{"compound": "a-InGaZnO4 model prepared by cooling at 270 K/ps", "system": "In atom (neighbours O at 2.04, 2.09, 2.10, 2.18 and 2.26 Å; nearest metal In at 3.13 Å; 4.93 Å from the defect) at an O vacancy (charge +1; the missing O was bonded to 2 Ga and 1 Zn; nearest metals Ga at 1.8 Å, Ga at 2.0 Å, Zn at 2.5 Å, Zn at 3.1 Å and In at 3.3 Å)", "method": "LAK on r2SCAN geometries", "remark": "a learned potential made the glass; this form is never the stable one in HSE06", "net s spin on the atom (in its PAW sphere) [electrons]": 0.002, "net p spin on the atom (in its PAW sphere) [electrons]": 0.002, "net d spin on the atom (in its PAW sphere) [electrons]": 0.001}